| Formula | Case | Method | Remark | Result |
|---|---|---|---|---|
| SiH2I2 adsorbed on the (131) surface of C54-phase TiSi2 with mixed Si/Ti termination (lattice parameters a < b < c) | - | optB88-vdW//rev-vdW-DF2 | the same calculation in rev-vdW-DF2 missed its lab check; an adsorbate has partly split; some starts fell apart, so it may be short-lived | adsorbate binding energy (negative = attractive) -2.28 eV; E_form (ref. HI(g), SiH4(g), H2(g)) -3.65 eV |
| Ni-site Si at the (110) twin boundary in NiSi (MnP structure type) | one antisite atom per 0.68 nm² | r2SCAN | not checked against measurements | energy change on moving the solute from a substitutional site in bulk NiSi to the most stable segregation site -0.44 eV |